Simulation summary

crystal, space group, case, theory, remark, result
NiZnGe, "P4/nmm, no. 129", -, r2SCAN+rVV10, -, density of states within about 0.2 eV of the Fermi level 0.515 states/eV per atom
Sr4SiGeO8, "F222, no. 22", strained +1.5% in shear between [100] and [001], r2SCAN+SOC, -, energy relative to the unstrained cell 0.293 meV/atom; shear stress 0.403 GPa
Nb8Ag, "I4/mmm, no. 139", +1% (001) biaxial strain, r2SCAN, -, strain normal to the (001) plane -1.081 %
CoCuGa2, "I-4m2, no. 119", -, MACE-MPA-0 (machine-learned potential), -, shear modulus (Hill average) 43.98 GPa; Young's modulus (Hill average) 118.8 GPa; Poisson's ratio (Hill average) 0.351
Mg3Mn3Se4Te2, "P3m1, no. 156", +1% (0001) biaxial strain, PBEsol, not the ground state, lowest optical phonon at the zone centre (negative if imaginary) 21.66 cm⁻¹
CuZnAlSe3, "Cm, no. 8", -, r2SCAN, without LO-TO splitting, top optical phonon 381 cm-1
Pd4Au, Immm, +1.5% biaxial strain in the (010) plane, PBEsol, without LO-TO splitting, top optical phonon 209 cm-1
Cu3Sc3SeS5, "P31m, no. 157", -, HSE06, -, calculated band gap 1.2 eV
Ca4Zn3CdSi4, "Imm2, no. 44", -, PET-MAD-S 1.6 (machine-learned potential), -, energy of formation -0.5 eV/atom
KTlS, "P3m1, no. 156", -, HSE06, -, calculated smallest direct gap 2.306 eV; hole mass (harmonic mean over directions) 1.058 m_e
AlBAs2, "R3m, no. 160", -2% (0001) biaxial strain, PBEsol, -, lattice constant a 3.604 Å; lattice constant c 18.77 Å; density 4.428 g/cm³; mean distance to the nearest neighbour 2.164 Å; shortest distance from Al to its first shell of neighbours 2.339 Å; longest distance from Al to its first shell of neighbours 2.468 Å
ZrVRu2, "P4/mmm, no. 123", -, PBEsol, -, density of states within about 0.2 eV of the Fermi level 1.220 states/eV per atom; mean Fermi velocity 2.294 10⁵ m/s; shear modulus (Hill average) 48.44 GPa; Young's modulus (Hill average) 135.6 GPa; elastic constant C11 336.8 GPa; elastic constant C12 129.7 GPa
Ba2Cd6BiSb, "Amm2, no. 38", fixed Ba2In6BiSb cell, HISS, -, calculated band gap 0.0 eV
Zr2CO, R3m, on the lattice of Ti2CO, HSEsol, -, calculated band gap 0.0 eV
Bi2S2Se, "R-3m, no. 166", "under uniaxial strain of +1.6% in the [1-100] direction, other dimensions fixed", HSE06+D3(BJ), -, calculated band gap 1.2 eV
BeHg3TeS3, "R3m, no. 160", -2.4% uniaxial deformation along [1-100], DD-r2SCANH, -, calculated smallest direct gap 1.301 eV